Task: estimate the r2SCAN+rVV10 result for a C atom (in C2H5O; bonded to 3 H and C) of the adsorbed product of the step OH* + EtOH → OEt* + H2O on hydroxylated anatase TiO2 (001) facet with 4.7 singly coordinated OH groups per nm² (surface coverage 0.78 nm⁻²) (remark: the real surface's full reconstruction is left out; the product may have lower forms).
Answer: carbon–hydrogen bond length 1.09 angstrom, length of the C–C bond 1.51 angstrom and height relative to the topmost heavy atom of the surface before adsorption 1.7 angstrom

Task: estimate the rev-vdW-DF2 result for the reaction AlH(CH3)2* → Al(CH3)2* + H* on Al-terminated θ-CuAl2(001) precovered with 2.2 hfac per nm² (1.83 nm² cell, hfac: hexafluoroacetylacetonate) (remark: this method missed its lab check on clean surfaces' barriers; the layer has a lower arrangement that the search missed; counts from the reactant's rearranged layer; the search may have missed a lower arrangement of the layer; the clean surface's cell may differ in width).
Answer: ΔETS relative to the clean surface (gas-phase reference for both) 0.20 eV

Q: What does r2SCAN give for an O atom (bonded to 1 In and 2 Ga; 2.74 Å from the defect) at an O vacancy with one H 2.1 Å away (charge -1; as H on metal; the missing O was bonded to 1 In and 2 Ga; the metals nearest to the vacant site are Ga at 1.6 Å, Ga at 1.6 Å, In at 2.3 Å, Ga at 3.5 Å and Ga at 3.8 Å) in In-Ga-Zn oxide (amorphous, 2:3:1 metal atomic ratio) (remark: such values missed their lab check; a learned potential made the glass; metals trap two of the electrons, and in HSE06 such forms are almost never as stable as charge +1)?
A: The C_Q(¹⁷O) is 4.22 MHz and the ηQ is 0.89.

Q: What does HSE06 give for Si on C's site near the interface of nitrided SiO2 on the polar faces of 4H-SiC (3.1 Å into the 4H-SiC from interface 2, the C face, (000-1), of 4H-SiC against nitrided SiO2, at a site bonded to 4 Si) (remark: one site in one model; a metastable level; this method missed its lab check; includes rebonding)?
A: The vertical (-1 → 0) level relative to the valence band maximum of 4H-SiC is 1.32 eV, the Franck-Condon relaxation energy in charge state 0 after the vertical transition from -1 is 1.70 eV and the mass-weighted displacement ΔQ between charge states 0 and -1 is 9.7 amu^½ Å.

Task: estimate the r2SCAN on r2SCAN+rVV10 geometries result for a Si atom (bonded to 4 F) of intact adsorbed SiF4 on F-terminated m-HfO2(-111) (18.3 F nm⁻²) (surface coverage 0.76 nm⁻²) (remark: the surface is metastable, as it has a lower form).
Answer: initial-state Bader charge of Si (no core hole) 3.27 e, Bader charge of Si with the core hole (hole charge included) 3.64 e and Bader electrons gained by the adsorbate upon core-hole creation (overestimates the charge transfer) 0.05

Q: What does r2SCAN give for an O atom (bonded to 3 Ga; 3.12 Å from the defect) (the lower in coupling of 2 such) at an O vacancy (charge +2; the missing O was bonded to 3 Ga; nearest metals Ga at 1.7 Å, Ga at 2.0 Å, Ga at 2.8 Å, Ga at 3.3 Å and Ga at 3.3 Å) in a-Ga2O3 (remark: such values missed their lab check; a learned potential made the glass; includes a lasting rearrangement of the glass)?
A: The C_Q(¹⁷O) is 3.87 MHz and the ηQ is 0.42.

Task: estimate the DD-r2SCAN result for the C–C complex (C_O–C_O) in alpha-quartz silica (lowest-energy structure taken separately for each charge) (remark: depends on the cell's size; not checked against measurements).
Answer: algebraically smallest eigenvalue of Pij, the elastic dipole tensor, in the 0 charge state (positive if the crystal expands) -10.6 eV, P2 (q = 0), elastic dipole tensor eigenvalue with P1 ≤ P2 ≤ P3 (positive for expansion) 0.0 eV and highest principal component of the elastic dipole tensor, P_max (charge state 0, positive for expansion of the host) 2.1 eV

Q: What does rev-vdW-DF2 give for the band of the symmetric C-H stretch of CH3 bonded to N (2 modes per cell) at the reacting site after the step SiMe3(NMe2) → SiMe3* + NMe2* on bare GaN(10-10) (1.0 nm² cell) (remark: not checked against measurements; the product may have lower forms)?
A: The infrared intensity I⊥ (per cell, field perpendicular to the surface plane) is 29 km/mol.

Task: estimate the r2SCAN result for V at the coincidence interface between Cu(111) and bcc Ta(110) (areal solute density 1/0.78 nm⁻², commensurate 14:10 surface cells, θ = 10.2°, ε(Ta) = 3.1%, -2.7%) (remark: not checked against measurements; an idealized interface, with no sites tried inside the Ta; the conductor would break within itself first).
Answer: fracture-surface segregation energy of a solute in Cu, from a bulk substitutional site to the Cu fracture surface, negative if bound 0.00 eV

Q: What does DD-PBE0 on HSE06 geometries give for B on Mg's site next to F on O's site in MgO in Fm-3m (charge +1, spin 1/2, about Cs symmetry, nucleus: O with 6 Mg at 2.04 to 2.13 Å, 4.19 Å from the atom with the most spin, mean of 2 alike)?
A: The ¹⁷O hyperfine coupling (Axx + Ayy + Azz)/3 is -4.06 MHz, the anisotropic ¹⁷O hyperfine coupling constant b (A∥ = a + 2b) is -0.37 MHz, the oxygen-17 quadrupole coupling constant (QCC) is -0.21 MHz and the net spin within the atom's Voronoi cell is 0.002 electrons.

Task: estimate the TASK result for O_i near the SiO2/Si(001) interface in model 2 (5.7 Å into amorphous SiO2 from interface 2, bonded to 1 O + 1 Si at charge 0 and to 2 Si at charge -2) (remark: one site in one model; a metastable level in HSE06; the same calculation in HSE06 missed its lab check).
Answer: (0/-1) charge transition level above the Si VBM 0.11 eV and (-1/-2) charge transition level above the Si VBM 0.03 eV

Q: What does r2SCAN give for a substitutional Br impurity at the Se site (Br_Se) in cubic MgZn3Se4 in P-43m, cubic (alloy with an ordered atomic arrangement)?
A: The QTAIM charge of the Br atom with the defect in the +1 charge state is -0.69 e.

Q: What does a mean-field microkinetic model on r2SCAN+rVV10//rev-vdW-DF2 (worse than guessing on published processes) give for thermal ALD of Cu on Cu(111) from Cu(dmap)2, then O2, then NH3 (doses: 10 Pa for 2 s then 100 Pa for 10 s then 100 Pa for 10 s, with 5 s purges, dmap: 1-dimethylamino-2-propoxide) (remark: this model missed its lab check; deposition by the precursor itself is probably false at low temperatures; the precursor already loosens a ligand as it lands; the model has no sink for the precursor's carbon, so any that stays limits growth; saturation is unsure, as dense layers rebuild the surface; unlimited, CVD-like growth from an endless supply of gas)?
A: The net GPC (Cu, 200 °C) is 5400 atoms/nm² and the net GPC (Cu, 300 °C) is 82000 atoms/nm².

Q: What does r2SCAN+rVV10 give for a Si atom (in C3H9Si; bonded to 3 C, and to Au of the surface) of the adsorbed product of the step SiMe3(NMe2) → SiMe3* + NMe2* on bare Au(111) (coverage 0.86 per nm²) (remark: the real surface's full reconstruction is left out; the product may have lower forms)?
A: The silicon–carbon bond length is 1.87 angstrom, the Si(adsorbate)-Au(surface) bond distance is 2.40 angstrom and the height relative to the topmost heavy atom of the surface before adsorption is 2.6 angstrom.

Task: estimate the r2SCAN+rVV10 result for a surface Ga atom (bonded to 2 As, and to 2 O of the adsorbate; 0.3 Å below the adsorbate-free surface's top heavy atom) beside intact adsorbed RuO4 on bare, unpassivated (110) GaAs (surface coverage 0.74 nm⁻²) (remark: partly dissociated, with a bond stretched by over 18%; a bond of the surface opens).
Answer: distance from Ga to its nearest bonded As neighbour 2.40 angstrom, longest Ga–As bond 2.42 angstrom, d_min(Ga_surf–O_ads) 1.89 angstrom and maximum bond length r_max(Ga–O_ads) 1.96 angstrom

Q: What does DD-r2SCAN give for a complex of a C antisite on the Si site and a substitutional vanadium impurity at the Si site in 4H-silicon carbide (lowest-energy structure taken separately for each charge) (remark: not checked against measurements)?
A: The relaxation volume in charge state +1 with the Fermi level at the valence band maximum is -7.9 Å3, the Ω_rel for q = +1 with EF at the conduction-band minimum is -7.4 Å3, the dE_f/dε_∥ ((001) biaxial strain, tension positive, charge state +1, EF = E_VBM) is 189 meV/% and the slope of defect formation energy vs. tensile strain, uniaxial stress along [100], charge +1, Fermi level at the valence band edge is 75 meV/%.

Task: estimate the LAK on r2SCAN geometries result for an H atom (of a hydroxyl; nearest O at 0.972 and 2.18 Å; its O has Ga at 1.88 Å (which has 5 O), Zn at 2.01 Å (5 O)) at interstitial H (charge -1; as a hydroxyl; nearest metals Ga at 2.4 Å, Zn at 2.5 Å, Zn at 2.7 Å, Ga at 3.2 Å and Ga at 3.2 Å) in amorphous Ga-Zn oxide (Ga:Zn = 2:1) (remark: such values missed their lab check, which had only other elements; a learned potential made the glass; metals trap two of the electrons).
Answer: ²H quadrupole coupling constant C_Q 0.274 MHz and ηQ 0.06

Q: What does harmonic transition-state theory on r2SCAN+rVV10//rev-vdW-DF2 give for the reaction SiH3CH3* → CH3* + SiH3* on Si-terminated IrSi(011) (axes b < a < c) precovered with 5.1 F per nm² (A = 1.57 nm²) (remark: the same calculation in rev-vdW-DF2 missed its lab check on clean surfaces' barriers; it may split as it lands; the barrier may be too high, as the path starts above the reactants' lowest state; the surface itself rearranges; the layer rearranges into a higher form than its reference, and a lower one may exist)?
A: The log₁₀ of the forward rate constant kf (s⁻¹) at 200 °C is -21.7, the log₁₀ of the forward rate constant kf (s⁻¹) at 300 °C is -15.8 and the log₁₀ of the forward rate constant kf (s⁻¹) at 400 °C is -11.6.

Q: What does RPBE give for S substituting for Co at the coincidence interface of B20 CoSi(001) with bcc Ta(110) (one solute atom per 1.15 nm², matched at 6:15 surface cells, rotated by 1°, Ta strained by 2.7% and -3.2%) (remark: the same calculation in r2SCAN missed its lab check; an idealized interface, with no sites tried inside the Ta; a lower, rearranged form isn't counted; the interface was relaxed in a higher electronic state; a lower, rearranged form on a fracture surface isn't counted; the host has moments that may be an artifact; the conductor would break within itself first)?
A: The Rice-Wang strengthening energy per solute atom (positive = strengthening, negative = embrittling), solute remaining on the CoSi surface is -0.73 eV.

Task: estimate the HSE06 result for Au on Si's site next to interstitial Mn in diamond cubic Si in Fd-3m (charge 0, spin 2, about Cs symmetry, nucleus: Mn with 9 Si at 2.50 to 2.77 Å and 1 Au at 2.54 Å, part of the defect and with the most spin) (remark: not checked against measurements; sensitive to the k-mesh).
Answer: e²Qq/h (⁵⁵Mn) -31.2 MHz and quadrupolar asymmetry parameter ηQ 0.41

Task: estimate the r2SCAN+rVV10 result for a C atom (bonded to H and 2 C, and to Ru of the surface; one of 4 alike) of intact adsorbed phenol on bare RuAl(110) (coverage 1.00 per nm²).
Answer: carbon–hydrogen bond length 1.08 angstrom, length of the shortest carbon–carbon bond 1.44 angstrom, longest C–C bond length 1.46 angstrom, C(adsorbate)-Ru(surface) bond distance 2.20 angstrom and height relative to the topmost heavy atom of the surface before adsorption 2.2 angstrom

Task: estimate the HSE06 result for interstitial H (charge 0; as H on metal; nearest metals Zn at 1.7 Å, Zn at 1.7 Å, Ga at 3.1 Å, Ga at 3.2 Å and Zn at 3.4 Å) in a-InGaZnO4 (remark: not checked against measurements; a learned potential made the glass; the structure isn't a minimum in HSE06).
Answer: ΔE vs. mean of neighbouring charge states (positive if this form is never stable, hydride at -1 only) 2.88 eV

Q: What does LC-ωPBE-D3(BJ)/SMD//B3LYP-D4 with no outer waters give for the aqueous half-reaction [MoO3Cl2(H2O)]²⁻ + H⁺ + e⁻ ⇌ [MoOCl2(OH)3]²⁻ (remark: the same calculation in ωB97M-V/SMD missed its lab check; the method's mean absolute error on like measurements is 0.44 V)?
A: The standard half-cell reduction potential versus SHE is 0.26 V.

Task: estimate the r2SCAN ΔSCF result for a Pt atom (bonded to 1 H at 1.76 Å and 9 Pt at 2.73 to 2.86 Å; bonded to the added H; 2.0 Å into the electrode from the electrode's outer plane) at interstitial H (3.8 Å into the electrode from the electrode's outer plane) in a stack of Pt(111)/m-HfO2(010)/Pt(111) MIM stack (remark: atoms' shifts narrowly missed their lab check; one small model of the interface; a lower structure may be missing).
Answer: Pt 4f core-level shift (CLS) referenced to the mean binding energy within the electrode in the absence of the defect 0.02 eV

Task: estimate the r2SCAN result for an O atom (bonded to 1 In and 3 Zn; 2.74 Å from the defect) at interstitial H (charge -1; as a hydroxyl; nearest metals Zn at 2.3 Å, Zn at 2.3 Å, Zn at 2.5 Å, Zn at 2.5 Å and In at 2.6 Å) in a-In-Zn-O (cation ratio In:Zn = 1:5) (remark: such values missed their lab check; a learned potential made the glass; it may ionize in a larger cell; metals trap two of the electrons, and in HSE06 such forms are almost never as stable as charge +1; the sign means little, as η is near 1).
Answer: C_Q(¹⁷O) -3.00 MHz and ηQ 0.93

Task: estimate the harmonic transition-state theory on rev-vdW-DF2 result for the reaction cyclo[C(CH3)(NCH3)N(CH3)SiH2]* → cyclo[C(CH3)(NCH3)N(CH3)SiH]* + H* on Ni/Si-terminated NiSi(010) (axes b < a < c) (remark: this method missed its lab check on barriers; no saddle, as the path falls straight to the products).
Answer: lg(k_rev/s⁻¹) at 300 °C, site-normalised, unit coverages 7.9

Task: estimate the RPBE-D3//r2SCAN+rVV10 result for ethanol on bare GaSb(110) (associative (non-dissociative) adsorption at 0.63 nm⁻²) (remark: the same calculation in r2SCAN+rVV10 missed its lab check).
Answer: adsorption energy (negative if bound) -0.70 eV

Q: What does PBEsol on HSE06 geometries give for an O vacancy with added 2 H (charge +4; 1.8 Å into the amorphous HfO2 from the interface; nearest its centre are H at 1.4 Å, O at 1.8 Å and O at 1.9 Å) in a stack of a-HfO2-coated a-InGaZn4O7 (remark: atoms' shifts narrowly missed their lab check; one small model of the interface; includes a wider rearrangement of the stack; the passivant doesn't stay bonded at the defect)?
A: The initial-state shift in the 4f binding energy of one hafnium atom caused by the defect centered 3.9 Å away is 0.38 eV, the initial-state shift in the 1s binding energy of one oxygen atom caused by the defect centered 3.9 Å away is 0.51 eV, the initial-state shift in the 1s binding energy of one oxygen atom caused by the defect centered 4.0 Å away is 0.51 eV, the initial-state shift in the 4f binding energy of one hafnium atom caused by the defect centered 4.5 Å away is 0.59 eV, the initial-state shift in the 1s binding energy of one oxygen atom caused by the defect centered 4.6 Å away is 0.65 eV and the initial-state shift in the 1s binding energy of one oxygen atom caused by the defect centered 4.7 Å away is 0.51 eV.

Task: estimate the harmonic transition-state theory on RPBE//rev-vdW-DF2 result for the reaction Ru(MeCp)2* → Ru(MeCp)* + (MeCp)* on Ru(0001) precovered with 7.5 NH per nm² (A = 1.59 nm²) (remark: the layer has a lower arrangement that the search missed; DFT didn't follow the whole path; may be too fast, as any rise to the separated fragments isn't counted).
Answer: log10 of the probability of reaction per impinging gas molecule at 300 °C, provided the layer does not block it -32.9

Q: What does r2SCAN give for a substitutional Ta impurity at the Ge site (Ta_Ge) in rutile germania in P42/mnm, tetragonal (total magnetic moment 0 μB for q = +1 and 1 μB for q = 0) (remark: one charge would lose its carrier to a band; from an extrapolated curve; such values missed their lab check)?
A: The Franck–Condon relaxation energy in charge state 0 after a vertical transition from charge state +1 is 0.63 eV and the Huang–Rhys factor in charge state 0, starting from the geometry of charge state +1 is 8.9.

Q: What does rev-vdW-DF2 give for SiCl4 on the Si-terminated tetragonal MoSi2(112) surface at an initial Br coverage of 6.5 atoms/nm² (A = 1.24 nm²) (remark: this method missed its lab check on clean surfaces; the surface itself rearranges; the layer has a lower arrangement that the search missed)?
A: The adsorption energy E_ads (negative = bound) is -0.37 eV and the ΔΔE_ads vs. clean surface (positive = weaker binding) is 0.04 eV.

Task: estimate the r2SCAN+rVV10 result for Mo(CO)6 adsorbed on Ge(100)-(2×1), with one OH and one H on each dimer, and every OH on the same side of the row (coverage 0.78 per nm², intact) (remark: not checked against measurements).
Answer: adsorption energy (negative if bound) -0.60 eV